First-principles data

Compound & Space group & Theory & Energy relative to the composition-weighted average of YGaAl2O6 and InGaAl2O6 in their R32 forms [meV atom⁻¹] \\
\hline
YInGa2Al4O12 & R3 & PBE & -1.257 \\